Simulation summary

t-HfO2 (101) slab in vacuum (P42/nmc, 6 cation layers), indexed on a 3.6 × 3.6 × 5.2 Å cell, bare, doped with 2 Lu for Hf and 1 O vacancy per 45 Å² cell, dopants in the outermost cation layer / r²SCAN+rVV10 (remark: not checked against measurements; the doped film is only metastable) / solution energy (taking up bixbyite Lu2O3 and giving off monoclinic HfO2) -0.523 eV per Lu / change in the vacuum level difference across the slab relative to the undoped slab (surface closer to the dopants minus surface farther away) 0.08 eV